DFT results

* Ba2AlNbO6 (space group Fm-3m): r2SCAN mass that the first step takes up from ice 1.2 %
* TiAl7 (space group P4/mmm): r2SCAN phonon-limited resistivity at 300 K along the best direction in r2SCAN 14.81 μΩ cm, ratio of the highest to the lowest resistivity by direction in r2SCAN 1.62, phonon-limited resistivity at 77 K by Ziman's formula in r2SCAN 1.68 μΩ cm, rise of the phonon-limited resistivity with temperature at 300 K in r2SCAN 0.396 % per K, Drude lifetime of the electrons at 300 K in r2SCAN 8.3 fs, plasma energy in r2SCAN 5.90 eV
* NaAu3Ga4S8 (space group P2): r2SCANh electronic permittivity 5.75, lowest optical vibration at Γ 24 cm⁻¹, highest vibration at Γ, with the longitudinal shift 403 cm⁻¹
* Ag2CuTaTe4 (space group P-42m): HSE06 calculated least direct gap 2.28 eV, calculated band gap with spin-orbit coupling 1.78 eV, density 6.32 g/cm³, energy above competing phases -2 meV/atom